Computed values

Task: estimate the r2SCAN+rVV10 result for Mg2Al2Te2S3 in No. 164.
Answer: V/N 24.0 Å³/atom

Task: estimate the DFT (r2SCAN) result for VCu63 in No. 225.
Answer: G 58 GPa and Young's modulus of elasticity 156 GPa

Task: estimate the RPBE result for a (210)-oriented surface of Pd3S4 in No. 227.
Answer: surface energy σ 0.43 J/m^2

Q: What does r2SCAN+rVV10 give for CsGdZnTe3 in Cmcm?
A: The magnetization M is 0.00 μB/atom.